Crystal & System & Theory & Remark & Energy to press the molecule through the layer, relative to the gas [eV] \\
\hline
IrF6 adsorbed on Ir(211) precovered with 11.0 F per nm² & 1.09 nm² cell & r2SCAN+rVV10//rev-vdW-DF2 & a rough estimate, and no saddle; the path's top lies elsewhere & 0.05 \\